Relaxed structures from a DFT study of these cases, among others:
- tricarbonyl(trimethylenemethane)ruthenium adsorbed on a full inhibitor layer of pyridine (bound by pyridine → C5H4N* + ½ H2; 4.2 per nm²) on bare Pt(111)
- the reaction Ru(tmm)(CO)3 → C7H5O3Ru* + H* (by C-H scission; Ru(tmm)(CO)3 = tricarbonyl(trimethylenemethane)ruthenium) at a full inhibitor layer of pyridine (bound by pyridine → C5H4N* + ½ H2; 4.2 per nm²) on bare Pt(111)
- the reaction Ru(tmm)(CO)3 → Ru(tmm)(CO)2* + CO* (Ru(tmm)(CO)3 = tricarbonyl(trimethylenemethane)ruthenium) at a full inhibitor layer of pyridine (bound by pyridine → C5H4N* + ½ H2; 4.2 per nm²) on bare Pt(111)
- the reaction [C5H4N]* + Ru(tmm)(CO)3 → [C5H4N]Ru(tmm)(CO)2* + CO (Ru(tmm)(CO)3 = tricarbonyl(trimethylenemethane)ruthenium) at a full inhibitor layer of pyridine (bound by pyridine → C5H4N* + ½ H2; 4.2 per nm²) on bare Pt(111)
- tricarbonyl(trimethylenemethane)ruthenium adsorbed on a full inhibitor layer of pyridine (bound by pyridine → C5H4N* + ½ H2; 4.2 per nm²), less one molecule per cell, on bare Pt(111)
- the reaction Ru(tmm)(CO)3 → Ru(tmm)(CO)2* + CO* (Ru(tmm)(CO)3 = tricarbonyl(trimethylenemethane)ruthenium) at a full inhibitor layer of pyridine (bound by pyridine → C5H4N* + ½ H2; 4.2 per nm²), less one molecule per cell, on bare Pt(111)
- the reaction Ru(tmm)(CO)3 → C7H5O3Ru* + H* (by C-H scission; Ru(tmm)(CO)3 = tricarbonyl(trimethylenemethane)ruthenium) at a full inhibitor layer of pyridine (bound by pyridine → C5H4N* + ½ H2; 4.2 per nm²), less one molecule per cell, on bare Pt(111)
- the reaction Ru(tmm)(CO)3 → Ru(tmm)(CO)3* (between the inhibitors; Ru(tmm)(CO)3 = tricarbonyl(trimethylenemethane)ruthenium) at a full inhibitor layer of pyridine (bound by pyridine → C5H4N* + ½ H2; 4.2 per nm²), less one molecule per cell, on bare Pt(111)

They can include metastable forms and reference structures, such as a clean host or a free molecule. Learned potentials proposed many of the starting structures, and made any amorphous part.

A slab (C37H30N6O3Pt100Ru), relaxed in r2SCAN+rVV10 with the first 50 atoms held:
177
Lattice="13.878 0 0 -6.939 12.0187 0 0 0 27.5" pbc="T T F"
Pt 0 1.602 6
Pt 2.776 1.602 6
Pt 5.551 1.602 6
Pt 8.327 1.602 6
Pt 11.102 1.602 6
Pt -1.388 4.006 6
Pt 1.388 4.006 6
Pt 4.163 4.006 6
Pt 6.939 4.006 6
Pt 9.715 4.006 6
Pt -2.776 6.41 6
Pt 0 6.41 6
Pt 2.776 6.41 6
Pt 5.551 6.41 6
Pt 8.327 6.41 6
Pt -4.163 8.814 6
Pt -1.388 8.814 6
Pt 1.388 8.814 6
Pt 4.163 8.814 6
Pt 6.939 8.814 6
Pt -5.551 11.217 6
Pt -2.776 11.217 6
Pt 0 11.217 6
Pt 2.776 11.217 6
Pt 5.551 11.217 6
Pt 1.388 0.801 8.266
Pt 4.163 0.801 8.266
Pt 6.939 0.801 8.266
Pt 9.715 0.801 8.266
Pt 12.49 0.801 8.266
Pt 0 3.205 8.266
Pt 2.776 3.205 8.266
Pt 5.551 3.205 8.266
Pt 8.327 3.205 8.266
Pt 11.102 3.205 8.266
Pt -1.388 5.609 8.266
Pt 1.388 5.609 8.266
Pt 4.163 5.609 8.266
Pt 6.939 5.609 8.266
Pt 9.715 5.609 8.266
Pt -2.776 8.012 8.266
Pt 0 8.012 8.266
Pt 2.776 8.012 8.266
Pt 5.551 8.012 8.266
Pt 8.327 8.012 8.266
Pt -4.163 10.416 8.266
Pt -1.388 10.416 8.266
Pt 1.388 10.416 8.266
Pt 4.163 10.416 8.266
Pt 6.939 10.416 8.266
Pt -1.395 7.207 10.448
Pt 0.004 0.007 10.539
Pt -1.376 2.395 10.497
Pt 4.129 2.446 10.496
Pt 6.896 2.441 10.531
Pt 9.649 2.417 10.531
Pt 0 4.777 10.503
Pt 6.923 7.149 10.515
Pt -4.166 7.228 10.529
Pt 1.452 7.204 10.509
Pt -5.548 9.629 10.513
Pt -2.795 9.639 10.49
Pt 0.076 9.616 10.534
Pt 5.552 9.567 10.496
Pt -1.413 11.97 10.522
Pt 1.381 12.007 10.481
Pt 4.165 11.959 10.503
Pt 2.789 0.034 10.606
Pt 1.407 2.413 10.576
Pt 5.503 4.809 10.575
Pt 8.339 4.788 10.56
Pt 11.112 4.76 10.575
Pt 2.828 9.577 10.634
Pt 2.783 4.842 10.653
Pt 4.19 7.19 10.723
Pt 11.017 1.516 12.633
Pt 5.461 1.532 12.677
Pt -0.034 6.441 12.659
Pt -1.367 8.819 12.668
Pt 6.993 8.754 12.716
Pt 8.219 1.516 12.807
Pt 8.38 6.385 12.796
Pt -2.754 6.469 12.76
Pt -4.179 8.782 12.834
Pt 5.597 11.19 12.808
Pt 2.743 1.533 12.888
Pt -0.029 1.566 12.853
Pt 6.849 3.901 12.872
Pt -1.497 3.964 12.928
Pt 1.284 4.095 12.904
Pt 1.37 8.808 12.884
Pt 2.785 11.145 12.853
Pt -5.576 11.198 12.863
Pt -0.04 11.184 12.898
Pt 9.614 3.876 13.013
Pt 4.045 3.962 13.019
Pt 5.603 6.377 13.016
Pt -2.777 11.128 13.03
Pt 2.753 6.453 13.117
Pt 4.279 8.79 13.075
C -0.956 2.359 14.405
H -5.678 11.101 14.401
C 7.801 0.215 14.454
C 6.41 5.874 14.746
N 2.098 11.693 14.732
H 12.096 1.791 14.848
N 3.1 2.052 14.809
C 3.802 3.213 14.829
N 6.783 4.575 14.792
N 1.542 8.282 14.833
N -3.868 9.258 14.778
C -3.072 10.348 14.827
N 5.447 10.682 14.768
C 0.704 4.171 14.881
C 2.188 7.093 14.899
C 4.764 9.514 14.85
C 9.924 3.429 14.961
C -0.624 3.556 15.079
Ru -2.903 5.162 15.064
H 0.683 5.197 15.234
H 6.055 1.107 15.329
C -1.87 6.767 15.26
H 1.454 3.615 15.446
H 13.473 0.185 15.632
C 7.017 0.657 15.552
O 9.657 2.484 15.613
O -1.362 7.692 15.729
H 8.878 7.802 15.686
H 0.528 9.834 15.726
H 2.126 0.515 15.764
H 7.405 2.926 15.848
C 5.982 11.295 15.834
C 2.702 1.418 15.917
C 7.143 3.968 15.925
C 6.544 6.634 15.914
H 6.365 7.694 15.863
C -4.356 8.653 15.865
C 1.077 8.92 15.911
C 2.573 11.638 15.973
C 4.15 3.736 16.078
H 4.687 4.669 16.128
C 4.547 8.986 16.127
C -2.655 10.792 16.083
H 3.574 11.271 16.095
C -1.47 4.034 16.183
H 2.803 5.538 16.232
C 2.336 6.505 16.159
H 4.005 8.06 16.225
H -1.979 11.628 16.15
H 11.885 3.234 16.707
C 10.217 5.591 16.678
C 7.485 0.531 16.844
H -0.931 4.675 16.88
C 8.76 0.012 17.067
C 7.183 4.659 17.12
C 6.909 6.023 17.102
C -4.013 9.101 17.127
C 5.815 10.778 17.106
C 3.031 1.907 17.168
C 3.774 3.08 17.242
C 1.242 8.387 17.176
C 5.07 9.611 17.248
C -3.13 10.17 17.228
C 1.862 7.15 17.293
H 6.869 0.864 17.674
O 9.884 5.875 17.751
H 7.485 4.146 18.023
H 7.005 6.615 18.006
H -4.4 8.589 17.997
H 0.848 8.919 18.031
H 6.251 11.29 17.954
H 2.706 1.375 18.053
H 2.246 11.952 18.058
H 4.05 3.498 18.204
H 4.9 9.18 18.23
H -2.81 10.526 18.202
H 1.978 6.681 18.264

A slab (C30H24N6Pt100), relaxed in r2SCAN+rVV10 with the first 50 atoms held:
160
Lattice="13.878 0 0 -6.939 12.0187 0 0 0 25" pbc="T T F"
Pt 0 1.602 6
Pt 2.776 1.602 6
Pt 5.551 1.602 6
Pt 8.327 1.602 6
Pt 11.102 1.602 6
Pt -1.388 4.006 6
Pt 1.388 4.006 6
Pt 4.163 4.006 6
Pt 6.939 4.006 6
Pt 9.715 4.006 6
Pt -2.776 6.41 6
Pt 0 6.41 6
Pt 2.776 6.41 6
Pt 5.551 6.41 6
Pt 8.327 6.41 6
Pt -4.163 8.814 6
Pt -1.388 8.814 6
Pt 1.388 8.814 6
Pt 4.163 8.814 6
Pt 6.939 8.814 6
Pt -5.551 11.217 6
Pt -2.776 11.217 6
Pt 0 11.217 6
Pt 2.776 11.217 6
Pt 5.551 11.217 6
Pt 1.388 0.801 8.266
Pt 4.163 0.801 8.266
Pt 6.939 0.801 8.266
Pt 9.715 0.801 8.266
Pt 12.49 0.801 8.266
Pt 0 3.205 8.266
Pt 2.776 3.205 8.266
Pt 5.551 3.205 8.266
Pt 8.327 3.205 8.266
Pt 11.102 3.205 8.266
Pt -1.388 5.609 8.266
Pt 1.388 5.609 8.266
Pt 4.163 5.609 8.266
Pt 6.939 5.609 8.266
Pt 9.715 5.609 8.266
Pt -2.776 8.012 8.266
Pt 0 8.012 8.266
Pt 2.776 8.012 8.266
Pt 5.551 8.012 8.266
Pt 8.327 8.012 8.266
Pt -4.163 10.416 8.266
Pt -1.388 10.416 8.266
Pt 1.388 10.416 8.266
Pt 4.163 10.416 8.266
Pt 6.939 10.416 8.266
Pt 1.406 2.389 10.514
Pt 4.15 2.449 10.501
Pt 6.938 2.427 10.535
Pt 9.706 2.363 10.522
Pt 12.497 2.375 10.486
Pt -2.764 4.788 10.474
Pt 0.025 4.789 10.464
Pt 8.326 4.788 10.489
Pt -4.142 7.24 10.51
Pt -1.36 7.214 10.47
Pt 1.45 7.216 10.516
Pt 6.915 7.166 10.512
Pt -5.527 9.611 10.501
Pt -2.762 9.644 10.497
Pt 5.549 9.568 10.516
Pt -1.391 11.986 10.534
Pt 1.398 12.007 10.498
Pt 6.92 11.986 10.531
Pt 2.816 0.044 10.593
Pt 5.524 4.804 10.59
Pt 2.817 4.857 10.601
Pt 0.067 9.632 10.556
Pt 2.818 9.585 10.64
Pt 4.167 11.964 10.581
Pt 4.197 7.198 10.733
Pt 5.515 1.563 12.681
Pt -0.028 6.352 12.717
Pt 8.439 6.389 12.723
Pt -1.33 8.765 12.709
Pt 7.036 8.772 12.721
Pt 0.015 1.609 12.801
Pt 11.157 1.634 12.79
Pt 6.973 3.921 12.84
Pt -1.362 3.971 12.776
Pt 1.352 4.007 12.754
Pt 9.774 3.976 12.757
Pt -2.718 6.339 12.763
Pt -4.101 8.739 12.827
Pt -5.531 11.2 12.768
Pt 2.762 1.544 12.886
Pt 8.358 1.589 12.85
Pt 1.407 8.822 12.88
Pt 0.018 11.236 12.905
Pt 2.864 11.234 12.887
Pt 5.649 11.217 12.882
Pt 4.128 3.987 12.991
Pt 5.637 6.373 13.036
Pt -2.754 11.142 13.007
Pt 2.737 6.415 13.071
Pt 4.277 8.78 13.05
C 7.84 0.257 14.465
N 7.058 4.641 14.742
C 6.563 5.906 14.723
N 3.078 2.151 14.801
C 3.824 3.285 14.804
C 1.954 6.92 14.812
N 1.419 8.166 14.8
N -3.724 9.208 14.762
C 4.723 9.452 14.842
C -3.025 10.366 14.801
N 5.465 10.591 14.811
N 2.121 11.703 14.761
H 6.146 1.284 15.309
C 7.089 0.799 15.545
H 8.124 3.139 15.657
H 9.383 7.53 15.667
H 0.411 9.707 15.725
H 13.508 0.03 15.751
H 2.112 0.627 15.783
C 7.719 4.133 15.787
H 6.453 7.733 15.833
C -3.957 8.453 15.841
C 2.711 1.519 15.921
C 6.767 6.702 15.858
C 0.832 8.719 15.868
C 5.989 11.148 15.911
C 4.251 3.787 16.04
H 2.219 5.155 15.997
C 1.854 6.171 15.989
C -2.554 10.804 16.042
C 2.615 11.706 15.996
H 4.829 4.7 16.07
H 3.834 7.99 16.141
C 4.431 8.891 16.094
H 3.602 11.303 16.127
H -1.986 11.719 16.097
C 7.578 0.747 16.832
C 7.879 4.868 16.948
C 7.396 6.174 16.973
C 8.837 0.188 17.071
C 1.261 6.73 17.111
C 0.753 8.026 17.061
C -3.502 8.851 17.084
C 3.11 1.986 17.159
C 3.9 3.132 17.211
C 4.951 9.461 17.246
C -2.793 10.046 17.178
C 5.757 10.596 17.159
H 6.994 1.166 17.646
H 8.406 4.434 17.787
H 7.541 6.798 17.85
H -3.682 8.222 17.945
H 0.269 8.486 17.912
H 1.177 6.144 18.019
H 6.181 11.061 18.039
H 9.271 0.148 18.061
H 2.81 1.456 18.053
H -2.41 10.381 18.136
H 4.23 3.527 18.166
H 4.733 9.016 18.211

A slab (C37H30N6O3Pt100Ru), relaxed in r2SCAN+rVV10 with the first 50 atoms held:
177
Lattice="13.878 0 0 -6.939 12.0187 0 0 0 27.5" pbc="T T F"
Pt 0 1.602 6
Pt 2.776 1.602 6
Pt 5.551 1.602 6
Pt 8.327 1.602 6
Pt 11.102 1.602 6
Pt -1.388 4.006 6
Pt 1.388 4.006 6
Pt 4.163 4.006 6
Pt 6.939 4.006 6
Pt 9.715 4.006 6
Pt -2.776 6.41 6
Pt 0 6.41 6
Pt 2.776 6.41 6
Pt 5.551 6.41 6
Pt 8.327 6.41 6
Pt -4.163 8.814 6
Pt -1.388 8.814 6
Pt 1.388 8.814 6
Pt 4.163 8.814 6
Pt 6.939 8.814 6
Pt -5.551 11.217 6
Pt -2.776 11.217 6
Pt 0 11.217 6
Pt 2.776 11.217 6
Pt 5.551 11.217 6
Pt 1.388 0.801 8.266
Pt 4.163 0.801 8.266
Pt 6.939 0.801 8.266
Pt 9.715 0.801 8.266
Pt 12.49 0.801 8.266
Pt 0 3.205 8.266
Pt 2.776 3.205 8.266
Pt 5.551 3.205 8.266
Pt 8.327 3.205 8.266
Pt 11.102 3.205 8.266
Pt -1.388 5.609 8.266
Pt 1.388 5.609 8.266
Pt 4.163 5.609 8.266
Pt 6.939 5.609 8.266
Pt 9.715 5.609 8.266
Pt -2.776 8.012 8.266
Pt 0 8.012 8.266
Pt 2.776 8.012 8.266
Pt 5.551 8.012 8.266
Pt 8.327 8.012 8.266
Pt -4.163 10.416 8.266
Pt -1.388 10.416 8.266
Pt 1.388 10.416 8.266
Pt 4.163 10.416 8.266
Pt 6.939 10.416 8.266
Pt 13.849 0.021 10.535
Pt -1.391 2.423 10.512
Pt 4.137 2.442 10.505
Pt 6.917 2.445 10.536
Pt 9.671 2.42 10.538
Pt -0.003 4.788 10.479
Pt 6.956 7.135 10.521
Pt -1.45 7.219 10.462
Pt 1.454 7.221 10.471
Pt -5.543 9.61 10.485
Pt -2.809 9.632 10.483
Pt 0.07 9.626 10.517
Pt 5.559 9.574 10.485
Pt -1.393 11.973 10.52
Pt 1.396 12.008 10.477
Pt 4.17 11.967 10.54
Pt 2.809 0.043 10.576
Pt 1.392 2.392 10.568
Pt 2.777 4.823 10.619
Pt 5.51 4.795 10.578
Pt 8.35 4.8 10.583
Pt 11.104 4.789 10.61
Pt 9.696 7.193 10.631
Pt 2.828 9.583 10.617
Pt 4.193 7.178 10.657
Pt 0.008 6.523 12.572
Pt 5.476 1.527 12.685
Pt 11.088 1.552 12.679
Pt 6.997 8.794 12.687
Pt -1.344 8.905 12.661
Pt -5.577 11.217 12.744
Pt 8.271 1.472 12.808
Pt 1.329 4.061 12.832
Pt 2.706 1.536 12.897
Pt -0.085 1.601 12.904
Pt 6.905 3.827 12.867
Pt -1.474 4.098 12.917
Pt 5.653 6.42 12.93
Pt -2.695 6.594 12.949
Pt -4.193 8.838 12.868
Pt 1.388 8.877 12.866
Pt -0.033 11.216 12.915
Pt 2.845 11.19 12.864
Pt 5.628 11.192 12.868
Pt 9.636 3.815 12.975
Pt 4.085 3.916 13.007
Pt 8.381 6.399 12.983
Pt 4.247 8.813 12.983
Pt -2.796 11.186 12.988
Pt 2.715 6.486 13.056
H 4.225 5.636 13.707
C 0.133 4.379 14.376
C 7.875 0.209 14.477
C 6.95 5.987 14.53
N 6.97 4.629 14.733
N 2.147 11.633 14.748
N 3.058 2.065 14.829
C 3.756 3.225 14.827
H 0.17 5.37 14.824
C 2.021 7.044 14.832
N 1.463 8.275 14.805
N -3.877 9.389 14.804
C 4.773 9.352 14.798
C -3.088 10.482 14.811
N 5.528 10.48 14.796
C -0.529 2.021 14.875
C 9.869 3.307 15.023
C -0.731 3.48 15.039
Ru 10.765 5.06 15.04
C -2.087 6.762 14.966
H 12.482 1.458 15.23
H 6.171 1.157 15.365
H 0.364 1.725 15.436
O -1.496 7.616 15.512
H 6.896 7.874 15.549
C 7.108 0.657 15.583
O 9.591 2.347 15.634
C 6.936 6.804 15.688
H 0.48 9.825 15.738
H 2.154 0.517 15.834
H 9.022 7.87 15.782
H 6.793 11.781 15.765
C 7.075 4.076 15.937
C -4.254 8.757 15.919
C 0.967 8.871 15.893
C 6.146 10.927 15.897
C 2.692 1.448 15.957
H 7.148 2.998 15.968
C 2.022 6.349 16.043
H 3.946 7.814 16.042
C 4.539 8.715 16.022
C -2.61 10.936 16.041
C 2.615 11.511 15.987
C 4.095 3.798 16.054
C -1.58 4.028 16.121
H 4.622 4.741 16.066
H 2.388 5.334 16.065
H 3.6 11.091 16.099
H -1.951 11.786 16.068
H -1.039 4.761 16.723
C 10.146 5.574 16.688
H 11.867 3.253 16.755
C 7.561 0.467 16.872
C 6.99 6.239 16.945
C 7.084 4.852 17.083
C 1.027 8.25 17.126
C 5.947 10.319 17.124
C 1.87 11.899 17.088
C 3.018 1.975 17.193
C 3.732 3.169 17.236
C 1.539 6.961 17.192
C -3.838 9.199 17.16
C 5.103 9.214 17.184
C -2.989 10.298 17.212
H 6.956 0.8 17.71
O 9.9 5.919 17.768
H 6.995 6.878 17.822
H 7.182 4.378 18.05
H -4.137 8.654 18.045
H 0.62 8.752 17.994
H 6.445 10.712 18.001
H 2.718 1.454 18.093
H 1.549 6.42 18.133
H 4.911 8.718 18.13
H 2.28 11.768 18.08
H 4.001 3.616 18.187
H -2.612 10.657 18.165
